Calculated properties

Ca-Au-Ga compound CaAuGa in C2/m by PET-MAD-S 1.6 (machine-learned potential) → bulk modulus B0 66 GPa